Task: estimate the PBEsol result for the (100) surface of Y2NBi in P4/nmm (6.8 Å film).
Answer: surface energy 1.18 J/m2

Task: estimate the HSE06 result for In_Mg (site 1 of 2) in AgPt12Mg3 in P4/mmm (1 in 6).
Answer: substitution energy 0.72 eV

Task: estimate the r²SCAN result for Pd12AuIn3 in P4/mmm.
Answer: lattice constant a 4.013 Å and lattice constant c 15.75 Å

Q: What does LDA give for a (001)-oriented Ag2Pd surface in I4/mmm (11.8 Å film)?
A: The density of states within about 0.2 eV of the Fermi level is 0.360 states/eV per atom.

Q: What does r²SCAN give for Cu2Pt9Ta in P4/mmm?
A: The density of states within about 0.4 eV of the Fermi level is 0.822 states/eV per atom.

Q: What does r²SCAN give for a (001)-oriented SnNi5As2 surface in Immm (11.1 Å film)?
A: The surface energy is 1.20 J/m2.

Q: What does PBEsol give for Al3InPAs3 in R3m?
A: The formation energy is -0.39 eV/atom.

In experiments on CdAs2 (tetragonal, I4122), the formation enthalpy is -17.5 kJ/mol (298 K).
Task: estimate the r²SCAN result for cadmium diarsenide in P2_1/c.
Answer: formation energy -0.14 eV/atom